Fe2NiGa (I4/mmm), Si substituting for Ga, 1 in 9 | PBEsol+DMFT | largest paramagnetic-state d-shell local moment at long times 1.736 μB | maximum instantaneous local moment of a d shell 2.297 μB
iron cobalt arsenide (FeCoAs) (P-62m), Fe-site Mn, substitution level 1/9 | PBEsol+DMFT | largest paramagnetic-state d-shell local moment at long times 3.066 μB | maximum instantaneous local moment of a d shell 3.318 μB